Simulation summary

According to BEEF-vdW, Zn<sub>Ga</sub> in hexagonal Zr<sub>4</sub>GaC<sub>2</sub>P (P-6m2) (1 in every 4 substituted) has an energy of substitution of 0.96 eV.
At the r2SCAN meta-GGA level, S<sub>O</sub> (6-fold site) in cubic calcium tin oxide Ca<sub>6</sub>SnO<sub>8</sub> (Fm-3m) (1 in every 16 substituted) shows an energy of substitution of 3.65 eV.
At the r²SCAN+rVV10 level, Cd<sub>Cu</sub> in triclinic barium copper bismuth selenide BaCuBiSe<sub>3</sub> (P-1) (1 in every 6 substituted) (remark: doubtful: it includes the strain energy of another functional's geometry) shows an energy of substitution of 0.46 eV.
According to r²SCAN+rVV10, Pb<sub>W</sub> in tungstenite (WS<sub>2</sub>) (P6<sub>3</sub>/mmc) (1 in every 8 substituted) has an energy of substitution of 6.89 eV.
According to r2SCAN meta-GGA, As substituting for N in NiCN2 (Cmcm) (1 in 16) has an energy of substitution of 3.31 eV.
According to DFT-LDA, Sn substituting for W (site 1 of 2) in monoclinic WO3 (P21/c) (1 in 8) (remark: doubtful: it includes the strain energy of another functional's geometry) has an energy of substitution of 6.44 eV.
According to PET-OMAD-S (machine-learned potential), Sn<sub>Au</sub> in cubic Au (Im-3m) (1 in every 54 substituted) has an energy of substitution of -0.25 eV.
According to r2SCAN meta-GGA, Rh<sub>Zn</sub> in zincblende ZnTe (1 in every 16 substituted) has an energy of substitution of 1.94 eV.
At the r2SCAN meta-GGA level, Si<sub>Al</sub> in orthorhombic intermetallic TiCu<sub>6</sub>Al (Pmm2) (1 in every 4 substituted) (remark: doubtful: it includes the strain energy of another functional's geometry) shows an energy of substitution of 0.88 eV.
At the r2SCAN meta-GGA level, Au<sub>Ag</sub> in orthorhombic intermetallic Ti<sub>3</sub>AgCu<sub>4</sub> (Pmm2) (1 in every 4 substituted) shows an energy of substitution of -0.84 eV.
According to BEEF-vdW, Zn<sub>Ga</sub> in tetragonal intermetallic PdNiGa (P4/nmm) (1 in every 8 substituted) has an energy of substitution of 0.76 eV.
According to HSE06 hybrid DFT, Sb<sub>As</sub> in monoclinic Pd<sub>2</sub>AsTe (P2<sub>1</sub>/c) (1 in every 8 substituted) (remark: doubtful: it includes the strain energy of another functional's geometry) has an energy of substitution of -0.24 eV.
At the DFT (PBEsol) level, Rh<sub>Si</sub> in hexagonal WSi<sub>2</sub> (1 in every 18 substituted) shows an energy of substitution of 0.33 eV.
At the r2SCAN meta-GGA level, H substituting for O (next to 1 V) in ZrV2O7 (Pa-3) (1 in 28) shows an energy of substitution of 4.14 eV.
According to r2SCAN meta-GGA, Cd<sub>In</sub> (site 2 of 2) in rhombohedral thallium indium bromide TlInBr<sub>3</sub> (R3) (1 in every 6 substituted) has an energy of substitution of 0.25 eV.
At the r2SCAN meta-GGA level, Br<sub>Se</sub> in tetragonal CdZn<sub>2</sub>SSe<sub>2</sub> (I-4m2) (1 in every 10 substituted) shows an energy of substitution of 1.35 eV.
At the DFT (PBEsol) level, W<sub>Bi</sub> in rhombohedral lithium bismuth oxide LiBiO<sub>3</sub> (R3c) (1 in every 8 substituted) (remark: doubtful: two programs disagree under PBEsol) shows an energy of substitution of -5.54 eV.
According to r2SCAN meta-GGA, Cu substituting for Fe in CaIrFeGe2 (I-4m2) (1 in 5) has an energy of substitution of -0.18 eV.
According to PET-OMat-S (machine-learned potential), Nb<sub>Hf</sub> in C14 HfFe<sub>2</sub> (1 in every 12 substituted) has an energy of substitution of 0.55 eV.
According to PET-MAD-S 1.6 (machine-learned potential), Y substituting for Hf (6-fold site) in Hf3Si2 (P4/mbm) (1 in 18) has an energy of substitution of 0.70 eV.
According to rVV10, Re substituting for Si (site 2 of 2) in SiSe2 (P21/c) (1 in 8) has an energy of substitution of 2.48 eV.
At the PBEsol+D3(BJ) level, Sb<sub>Se</sub> (6-fold site) in monoclinic rubidium barium tin selenide Rb<sub>2</sub>BaSn<sub>2</sub>Se<sub>4</sub> (C2/m) (1 in every 12 substituted) (remark: doubtful: it includes the strain energy of another functional's geometry) shows an energy of substitution of 1.79 eV.
At the r2SCAN meta-GGA level, Al<sub>Ge</sub> (4-fold site) in orthorhombic lanthanum silver zinc germanide La<sub>2</sub>AgZn<sub>4</sub>Ge<sub>3</sub> (C222) (1 in every 9 substituted) shows an energy of substitution of -0.06 eV.
At the DFT-LDA level, Mo<sub>Ti</sub> (13-fold site) in tetragonal titanium indium carbide Ti<sub>4</sub>In<sub>2</sub>C (I4<sub>1</sub>/amd) (1 in every 16 substituted) (remark: doubtful: it includes the strain energy of another functional's geometry) shows an energy of substitution of 0.94 eV.